At the r2SCAN+rVV10 on rescaled PBEsol geometries level, triangle-shaped islands containing 15 Ir adatoms each on a (111) terrace of cubic Ir [Fm-3m] (unreconstructed, one layer high on the crystal's own sites, 6×6 cell, one bounded by A steps (square microfacets) and one by B steps (triangular microfacets)) (remark: not checked against measurements; includes the corners and the periodic images) shows an excess energy of the island bounded by A steps over that bounded by B steps of 1152 meV and a [E(A-step island) − E(B-step island)]/(perimeter in atomic spacings) of 70.1 meV.

According to RPBE on rescaled PBEsol geometries, triangle-shaped islands containing 6 Ti adatoms each on a (0001) terrace of hexagonal Ti [P63/mmc] (unreconstructed, one layer high on the crystal's own sites, 6×6 cell, one bounded by A steps (square microfacets) and one by B steps (triangular microfacets)) (remark: not checked against measurements; includes the corners and the periodic images) has an excess energy of the island bounded by A steps over that bounded by B steps of 156 meV and a [E(A-step island) − E(B-step island)]/(perimeter in atomic spacings) of 15.0 meV.